We ran r2SCAN+U on K2CuUCl8 (space group P2/m, No. 10) and found that its saturation magnetic polarisation Js is 0.030 T.
When CsTl2CeF6 (space group P21/c) is calculated with r2SCAN+U, the saturation magnetic polarisation Js is 0.051 T.
When ScZrMnNi3 (space group R3m, No. 160) is calculated with r2SCAN, the saturation magnetic polarisation Js is 0.42 T and the spin polarization of the density of states at the Fermi level is -2 %.
When Ti3SbTe3 (space group P6_3/m, No. 176) is calculated with r2SCAN+rVV10, the saturation magnetic polarisation Js is 0.061 T and the spin polarization of the density of states at the Fermi level is 0.0 %.
We ran r2SCAN on Sr8In2Si (space group Immm, No. 71) and found that its saturation magnetic polarisation Js is 0.050 T and its spin polarization of the density of states at the Fermi level is 43 %.
When Fe6CoRu (space group R-3m, No. 166) is calculated with r2SCAN, the saturation magnetic polarisation Js is 2.31 T and the spin polarization of the density of states at the Fermi level is -34 %.
We ran r2SCAN+U on FeV5(PO4)6 (space group P1, No. 1) and found that its saturation magnetic polarisation Js is 0.082 T.
We ran r2SCAN on Pd5Pt2Au (space group C2/m) and found that its saturation magnetic polarisation Js is 0.10 T and its spin polarization of the density of states at the Fermi level is -10 %.
We ran r2SCAN on Pb2YbSbO6 (space group C2/m, No. 12) and found that its saturation magnetic polarisation Js is 0.083 T.
We ran r2SCAN on LuScIn (space group P6_3/mmc, No. 194) and found that its saturation magnetic polarisation Js is 0.12 T and its spin polarization of the density of states at the Fermi level is 65 %.
We ran r2SCAN on Ni8CuB2 (space group C2/m, No. 12) and found that its saturation magnetic polarisation Js is 0.085 T and its spin polarization of the density of states at the Fermi level is -41 %.
When Hf2Zr3Cu3 (space group Immm, No. 71) is calculated with r2SCAN, the saturation magnetic polarisation Js is 0.14 T and the spin polarization of the density of states at the Fermi level is -20 %.
We ran r2SCAN on Li4LaCu3F12 (space group Im-3) and found that its saturation magnetic polarisation Js is 0.11 T and its spin polarization of the density of states at the Fermi level is -100 %.
When Fe4O3F5 (space group Cmcm) is calculated with r2SCAN+U, the saturation magnetic polarisation Js is 0.086 T.
When Ca2FePt4Ge3 (space group P-4m2, No. 115) is calculated with r2SCAN, the saturation magnetic polarisation Js is 0.18 T and the spin polarization of the density of states at the Fermi level is -8 %.
When ZrTiSn (space group Pnma) is calculated with r2SCAN, the saturation magnetic polarisation Js is 0.21 T and the spin polarization of the density of states at the Fermi level is -5 %.
When Ti2CoGa (space group P4/mmm, No. 123) is calculated with r2SCAN, the saturation magnetic polarisation Js is 0.42 T and the spin polarization of the density of states at the Fermi level is 50 %.
When Y3CF3 (space group R-3, No. 148) is calculated with r2SCAN, the saturation magnetic polarisation Js is 0.028 T and the spin polarization of the density of states at the Fermi level is 16 %.
When FeNi2RhN (space group P4/mmm, No. 123) is calculated with r2SCAN, the saturation magnetic polarisation Js is 1.10 T and the spin polarization of the density of states at the Fermi level is -59 %.
We ran r2SCAN on Ca8Al3 (space group P-1, No. 2) and found that its saturation magnetic polarisation Js is 0.017 T and its spin polarization of the density of states at the Fermi level is 35 %.
We ran r2SCAN+U+rVV10 on RbSnVCl6 (space group P312, No. 149) and found that its saturation magnetic polarisation Js is 0.084 T.
When Sc2Se (space group Pnma) is calculated with r2SCAN, the saturation magnetic polarisation Js is 0.049 T and the spin polarization of the density of states at the Fermi level is 13 %.
When Cs3CaNp3S8 (space group R-3m, No. 166) is calculated with r2SCAN+rVV10, the saturation magnetic polarisation Js is 0.25 T and the spin polarization of the density of states at the Fermi level is 100 %.
When Y3Co2Al7 (space group R-3m, No. 166) is calculated with r2SCAN, the saturation magnetic polarisation Js is 0.13 T and the spin polarization of the density of states at the Fermi level is -24 %.